{"formula": "the gas-phase dissociation MoO2Cl2(OH2) → MoO2Cl(OH2) + Cl", "xc": "ωB97M-V//ωB97X-D3(BJ)", "remark": "not checked against measurements", "ΔE_diss(0 K) [eV]": 3.42}
{"formula": "the gas-phase dissociation PMe2(NEt2) → PMe(NEt2) + CH3", "xc": "B2GP-PLYP-D3(BJ)//ωB97X-D3(BJ)", "remark": "not checked against measurements", "ΔE_diss(0 K) [eV]": 2.84}
{"formula": "O atom loss from gaseous SnO(OH) to form Sn(OH)", "xc": "PBE0-D3(BJ)//ωB97X-D3(BJ)", "remark": "not checked against measurements", "ΔE_diss(0 K) [eV]": 3.50}
{"formula": "the gas-phase dissociation CH → C + H", "xc": "CCSD(T)//ωB97X-D3(BJ)", "remark": "not checked against measurements", "ΔE_diss(0 K) [eV]": 3.42}
{"formula": "gas-phase dissociation TaCl4(OiPr) → TaCl3(OiPr) + Cl", "xc": "B2GP-PLYP-D3(BJ)//ωB97X-D3(BJ)", "remark": "not checked against measurements", "ΔE_diss(0 K) [eV]": 4.04}
{"formula": "F atom loss from gaseous InF3 to form InF2", "xc": "PBE0-D3(BJ)//ωB97X-D3(BJ)", "remark": "not checked against measurements", "ΔE_diss(0 K) [eV]": 4.18}
{"formula": "gas-phase dissociation BCpCl2 → BCpCl + Cl", "xc": "CCSD(T)//ωB97X-D3(BJ)", "remark": "not checked against measurements", "ΔE_diss(0 K) [eV]": 5.10}
{"formula": "gas-phase dissociation SnCl2(OEt) → SnCl(OEt) + Cl", "xc": "ωB97M-V//ωB97X-D3(BJ)", "remark": "not checked against measurements", "ΔE_diss(0 K) [eV]": 1.81}
{"formula": "the gas-phase dissociation C3H8 → C2H5 + CH3", "case": "parent molecule: propane", "xc": "ωB97M-V//ωB97X-D3(BJ)", "remark": "not checked against measurements", "ΔE_diss(0 K) [eV]": 3.77}
{"formula": "Au(C2H4)(g) dissociating to Au(g) and C2H4(g)", "xc": "PBE0-D3(BJ)//ωB97X-D3(BJ)", "remark": "not checked against measurements", "ΔE_diss(0 K) [eV]": 0.56}
{"formula": "V(SH)2(g) dissociating to V(SH)(g) and SH(g)", "xc": "ωB97M-V//ωB97X-D3(BJ)", "remark": "not checked against measurements", "ΔE_diss(0 K) [eV]": 3.42}
{"formula": "the gas-phase dissociation In(SiH3)2 → In(SiH3) + SiH3", "xc": "PBE0-D3(BJ)//ωB97X-D3(BJ)", "remark": "not checked against measurements", "ΔE_diss(0 K) [eV]": 1.30}
{"formula": "reaction PdO(g) → Pd(g) + O(g)", "xc": "CCSD(T)//ωB97X-D3(BJ)", "remark": "not checked against measurements", "ΔE_diss(0 K) [eV]": 2.31}
{"formula": "gas-phase dissociation InMe(iPr) → InMe + iPr", "xc": "PBE0-D3(BJ)//ωB97X-D3(BJ)", "remark": "not checked against measurements", "ΔE_diss(0 K) [eV]": 0.69}
{"formula": "the gas-phase dissociation CF3NO → CF3N + O", "case": "parent molecule: trifluoronitrosomethane", "xc": "ωB97M-V//ωB97X-D3(BJ)", "remark": "not checked against measurements", "ΔE_diss(0 K) [eV]": 5.05}
{"formula": "the gas-phase dissociation WPhCl5 → WCl5 + Ph", "xc": "PBE0-D3(BJ)//ωB97X-D3(BJ)", "remark": "not checked against measurements", "ΔE_diss(0 K) [eV]": 1.45}